Computed values

With vdW-DF2, we obtain for RuCp2 adsorbed on TiN(111), with a full layer of O in the places of the next N (coverage 1.08 per nm², intact) (remark: an idealized termination; a bond of the surface opens) a shortest Ru_ads–Ti_surf bond distance of 2.92 Å.